DFT results

[PBEsol] TiSn3O8 [P3m1]: volume = 27.6 Å^3/atom